Calculated properties

adsorbate-free Ni (111) facet, Cl atom (in Cl4Mo; bonded to Mo, and to 2 Ni of the surface; one of 2 alike) of the adsorbed product of the step MoCl5 → MoCl4* + Cl*, surface concentration Γ = 1.20 nm⁻²
functional: r²SCAN+rVV10
remark: the product may have lower forms
bond length Cl-Mo: 2.46 Å
shortest bond length Cl-Ni (to the surface): 2.38 Å
longest bond length Cl-Ni (to the surface): 2.58 Å
height above the adsorbate-free surface's top heavy atom: 2.2 Å